First-principles data

- NbReS2Se2 (P3m1): PBE+D3(BJ) magnetic moment per atom 0.03 μB/atom
- Mo3Cr3Si2 (R32), +3% axial strain in the [0001] direction: DFT (PBEsol) atomic volume 13.0 Å³/atom
- ordered Ge0.5Si0.5CrS3 (R3): rVV10 (remark: not the ground state) atomic volume 19.6 Å³/atom
- YRe2SiC (Cmcm): r2SCAN+rVV10 density of states within about 0.2 eV of the Fermi energy 0.423 states/eV per atom
- CoNi4Si10 (I4/m), under 2.5 GPa pressure: DFT-LDA density of states within about 0.4 eV of the Fermi energy 0.222 states/eV per atom
- Sr2CdTeS6 (I4/m): PET-OMat-S (machine-learned potential) ΔH_f -0.77 eV per atom
- hexagonal Ge2Sb2Te5 (P-3m1): r2SCAN+rVV10 (remark: doubtful: it includes the strain energy of another functional's geometry) ΔH_f -0.07 eV per atom [experiment: formation enthalpy -96.16 kJ/mol (layered tetradymite-like, 298 K, silver-saturated, extrapolated from 455-505 K, EMF of galvanic cells)]
- VMoTe4, free-standing 2D crystal: r2SCAN meta-GGA (remark: doubtful) WF 4.94 eV